DFT results

ωB97M-V//ωB97X-D3(BJ) run on gas-phase dissociation Hf(NMe2)4⁺ → Hf(NMe2)3⁺ + NMe2 (remark: not checked against measurements) finished: E_diss at 0 K = 2.43 eV
ωB97M-V//ωB97X-D3(BJ) run on gas-phase dissociation SeMe(vinyl)⁻ (in loosely held pieces) → Se(vinyl)⁻ + CH3 (remark: not checked against measurements; the ion is at best metastable) finished: E_diss at 0 K = 0.13 eV
ωB97M-V//ωB97X-D3(BJ) run on the gas-phase dissociation MoPhCl5⁺ (rearranged) → MoCl5⁺ + Ph (remark: not checked against measurements) finished: E_diss at 0 K = 3.85 eV
ωB97M-V//ωB97X-D3(BJ) run on loss of F⁺ from gas-phase MnOF⁺ leaving neutral MnO (remark: not checked against measurements; spin-contaminated) finished: E_diss at 0 K = 11.98 eV
ωB97M-V//ωB97X-D3(BJ) run on bond cleavage in gaseous ZnFBr⁻ yielding ZnBr⁻ and a neutral F atom (remark: not checked against measurements) finished: E_diss at 0 K = 3.96 eV
ωB97M-V//ωB97X-D3(BJ) run on gas-phase elimination of the PF3⁻ anion from Pt(CO)2(PF3)⁻ to leave Pt(CO)2 (remark: not checked against measurements) finished: E_diss at 0 K = 2.74 eV
ωB97M-V//ωB97X-D3(BJ) run on loss of F⁺ from gas-phase IrHF2⁺ leaving neutral IrHF (remark: not checked against measurements; a ground state's spin is unsure) finished: E_diss at 0 K = 11.70 eV
ωB97M-V//ωB97X-D3(BJ) run on gas-phase dissociation GeF4(NH3)⁻ (in loosely held pieces) → GeF3(NH3)⁻ (as loosely held pieces) + F (remark: not checked against measurements) finished: E_diss at 0 K = 2.83 eV